r2SCAN meta-GGA gives orthorhombic YRhGe (space group Cmcm, No. 63) a bare plasma frequency ω_pl of 3.41 eV, a root-mean-square Fermi velocity of 4.82 ×10⁵ m/s, a product of electrical resistivity ρ and carrier mean free path λ of 22.4 ×10⁻¹⁶ Ω m², a minimum unscreened plasma frequency of 2.50 eV, a highest plasma frequency ω_p in any direction of 3.94 eV and a product of bulk resistivity and mean free path (ρ_0λ) along the optimal axis of 17.9 ×10⁻¹⁶ Ω m².